Simulation summary

Crystal, Space group, Case, Method, Remark, Result
low quartz (silicon(IV) oxide), -, "V_O-S_O pair, charge +1, spin 1/2, about C1 symmetry, nucleus: S with 2 Si at 2.10 Å, part of the defect, 2.1 Å from the atom with the most spin", DD-PBE0 on HSE06 geometries, this charge is never the stable one; the isotropic part lacks core polarization, A_iso(³³S) 63.0 MHz; anisotropic ³³S hyperfine parameter b (A∥ = a + 2b) 10.5 MHz
Ru, P63/mmc, "ordered alloy with Zr on 1 of 16 Ru sites, neutral Ru15Zr cell of symmetry P-6m2, in tension along [0001], other stresses relaxed", RPBE, -, true tensile stress at 1% strain 4.34 GPa; true tensile stress at 2.5% strain 10.4 GPa; true tensile stress at 5% strain 18.9 GPa; true tensile stress at 7.5% strain 25.6 GPa; true tensile stress at 10% strain 29.0 GPa; true tensile stress at 12.5% strain 29.6 GPa
Si3H8 on Si-terminated TaSi2(10-12) with 7.9 preadsorbed CH3O per nm², -, 1.53 nm² cell, rev-vdW-DF2, the surface itself rearranges; the layer rearranges into a lower form than its reference; an adsorbed state may be short-lived; it may split as it lands; the layer has a lower arrangement that the search missed; the search may have missed a lower arrangement of the layer; may include a further rebuilding of the surface, total net Bader charge summed over the adsorbate atoms 0.01 e; adsorption-induced work function change 0.13 eV; highest-frequency harmonic mode of the adsorbate 2167 cm-1
gaseous AlO(OH), -, name: hydroxooxoaluminium, G0W0@ωB97X-D3(BJ)//ωB97X-D3(BJ), -, "binding energy of occupied level 1 counted down from the HOMO, degenerate levels counted once 10.1 eV"
gas-phase oxidative addition Rh(C2H4)(acac) + CH4 → RhH(C2H4)(acac)(CH3), -, acac: acetylacetonate, transition-state theory with Eckart tunneling on r2SCAN-D4//ωB97X-D3(BJ), "the same calculation in ωB97M-V missed its lab check on rates; overstated, as the saddle lies below the reactants; may be far slower at low pressure", "log10 rate constant (cm3 molecule-1 s-1, 100 °C, high-P limit) -9.5; log10 rate constant (cm3 molecule-1 s-1, 200 °C, high-P limit) -10.0; log10 rate constant (cm3 molecule-1 s-1, 300 °C, high-P limit) -10.5; log10 rate constant (cm3 molecule-1 s-1, 400 °C, high-P limit) -10.8"
"fluorinated monoclinic HfO2(-111), with 18.3 F per nm²", -, "C atom (bonded to 2 H, C and Zn; C-C 1.53 Å, C-Zn 1.92 Å) of intact adsorbed ZnEt2, coverage 0.76 per nm²", r2SCAN ΔSCF on r2SCAN+rVV10 geometries, "not checked against measurements; the surface is metastable, as it has a lower form; a bond of the surface opens", "core-level binding-energy shift of C 1s with respect to C bonded to 2 H, C and Zn in ZnEt2 vapor -0.40 eV; initial-state component of the C 1s BE shift referenced to C with 2 H, C and Zn neighbors in gaseous Zn(C2H5)2 0.52 eV; final-state (screening) part of the C 1s shift (relative to C bonded to 2 H, C and Zn in gaseous ZnEt2) -0.92 eV"
H-covered Ge(111), -, "reaction GeH4(g) + H* → GeH3* + H2(g) (exchange with a surface group; the molecule's Ge atom gives one of its own H atoms to the leaving group, and takes the surface's) at a surface Ge atom, 1.25 nm² cell", ωB97M-V//r2SCAN+rVV10, not checked against measurements, "binding energy before reaction (negative if bound) -0.16 eV; net reaction energy including product desorption, from separated reactants to separated products -0.39 eV; pre-desorption reaction energy, from separated reactants to adsorbed products -0.44 eV; desorption energy of the gas-phase product 0.04 eV"
amorphous Al2O3 between W(110) electrodes with 6.2 more O per nm², -, added O atom (bonded to 1 Al at 1.82 Å and 3 W at 2.02 to 2.36 Å; 1.3 Å outside the electrode's outer plane) at interstitial O (1.3 Å outside the electrode's outer plane) in a stack, LAK ΔSCF on r2SCAN geometries, "atoms' shifts narrowly missed their lab check; one small model of the interface; the stack has a lower, rebuilt form; the shift's zero is unsure by a few tenths of an eV", O 1s XPS chemical shift from the mean binding energy 3–5.5 Å from the metal electrode in defect-free amorphous Al2O3 -0.92 eV
amorphous In-Ga-Zn-O (In:Ga:Zn = 10:1:1), -, "O atom (bonded to 3 In and 1 Ga; 3.21 Å from the defect) at an O vacancy holding one H (charge +1; as H on metal; the missing O was bonded to 1 In, 1 Ga and 1 Zn; nearest metals Ga at 1.8 Å, Zn at 2.0 Å, In at 2.2 Å, In at 3.3 Å and In at 3.7 Å)", DFT-r2SCAN, "not checked against measurements; a learned potential made the glass; the structure isn't a minimum in HSE06; without the cell's charged background, about 0.2 eV higher per unit of positive charge; with the core hole its sign may differ", "O 1s binding energy shift without final-state effects, relative to the O average in the defect-free film -0.07 eV; initial-state O 1s core-level binding energy shift relative to the same atom in the defect-free structure 0.05 eV"
six-coordinated surface site of ScF3(100), -, "reaction Sc* + 3 F* + 2 HBr(g) → Sc vacancy + ScFBr2(g) + 2 HF(g) at a top Sc atom (originally bonded to 6 F), 1.62 nm² cell", r2SCAN+rVV10, this method missed its lab check on which materials etch; includes a rearrangement of the surface; the vacancy's form may be peculiar to r2SCAN+rVV10, overall reaction energy per removed atom 4.73 eV
unsupported (111) nanosheet comprising 6 cationic layers of m-HfO2 (P21/c), -, "bare, doped with 2 Al for Hf and 1 O vacancy per 49 Å² cell, dopants in the second cation layer", r2SCAN+rVV10, not checked against measurements; the k-mesh can miss a band edge, ionisation potential of the dopant-side surface 7.00 eV; ionisation energy of the far face 7.18 eV; surface electron affinity on the side of the slab closer to the dopants 2.50 eV; electron affinity (EA) at the face farther from the dopants 2.69 eV; theoretical energy gap (counting any surface states) 4.49 eV
"indium zinc oxide (amorphous, 5 In per 1 Zn)", -, "Zn atom (bonded to 4 O; 2.36 Å from the defect) at two interstitial H from a split H2 (charge 0; as one H on metal and a hydroxyl; the metals nearest to either H are In at 1.8 Å, Zn at 2.3 Å, Zn at 2.4 Å, In at 2.8 Å and In at 2.8 Å)", DFT-r2SCAN, not checked against measurements; a learned potential made the glass; with the core hole its sign may differ, "Zn 1s binding energy shift without final-state effects, relative to the Zn average in the defect-free film 0.22 eV; initial-state Zn 1s core-level binding energy shift relative to the same atom in the defect-free structure 0.04 eV"
amorphous In-Ga-Zn oxide (In:Ga:Zn = 1:2:1), -, "O atom (bonded to 2 Ga and 1 Zn; 3.39 Å from the defect) at an O vacancy (charge +2; the missing O was bonded to 2 Ga and 1 Zn; nearest metals Ga at 2.5 Å, Zn at 2.7 Å, Ga at 2.7 Å, Ga at 2.9 Å and Ga at 3.1 Å)", DFT-r2SCAN, "not checked against measurements; a learned potential made the glass; without the cell's charged background, about 0.2 eV higher per unit of positive charge; with the core hole its sign may differ", "O 1s binding energy shift without final-state effects, relative to the O average in the defect-free film 0.33 eV; initial-state O 1s core-level binding energy shift relative to the same atom in the defect-free structure 0.07 eV"
an intermediate of the gas-phase ligand exchange ZrCl4 + Al(N(CH3)2)3 → Zr(N(CH3)2)Cl3 + Al(N(CH3)2)2Cl, -, "singlet, with both the old and the new bonds", ωB97X-D3(BJ), -, molar entropy at 298 K and 1 bar referenced to the isolated reactants -186.1 J/(mol K); internuclear distance R(Zr–N) of the additional bond between the two reactant fragments 2.38 angstrom; Mayer bond order (MBO) of the additional Zr–N bond linking the reactants 0.47; Hirshfeld partial charge summed over the first reactant's atoms -0.17 e
"hydroxylated anatase TiO2(001), with 4.7 terminal OH per nm²", -, "surface Ti atom (bonded to 5 O, and to O of the adsorbate; 1.4 Å below the adsorbate-free surface's top heavy atom) beside the adsorbed product of the step O-TiF3* + H2O → O-TiF2(OH)* + HF (earlier: TiF4 binds at O-H and loses F as HF), coverage 0.78 per nm²", HSE06 ΔSCF on r2SCAN+rVV10 geometries, "its lab check passed, but had no case like this; the real surface's full reconstruction is left out; the product may have lower forms; less sure for a transition metal in a compound", Ti 2p3/2 CLS relative to the substrate component -0.16 eV
"gallium zinc oxide (amorphous, 1 Ga per 5 Zn)", -, "O atom (bonded to 1 Ga and 2 Zn; 3.60 Å from the defect) at an O vacancy holding two H (charge +2; as one H on metal and a hydroxyl; the missing O was bonded to 1 Ga and 3 Zn; nearest metals Ga at 1.7 Å, Zn at 2.1 Å, Zn at 2.1 Å, Zn at 2.3 Å and Zn at 3.4 Å)", LAK on r2SCAN geometries, such values missed their lab check; a learned potential made the glass, ¹⁷O quadrupolar coupling constant C_Q 4.60 MHz